Computed values

baddeleyite-type hafnium oxide, nitrogen-nitrogen pair (N_O–N_O), charge -1, spin 1/2, on the O site with 4 Hf at a mean 2.20 Å and the O site with 4 Hf at a mean 2.20 Å, about Ci symmetry, nucleus: Hf with 5 O at 2.05 to 2.26 Å and 2 N at 2.11 to 2.25 Å, 2.11 Å from the atom with the most spin, mean of 2 alike by DD-PBE0 on HSE06 geometries (remark: this charge is never the stable one) → net unpaired spin inside the atomic Voronoi polyhedron 0.002 electrons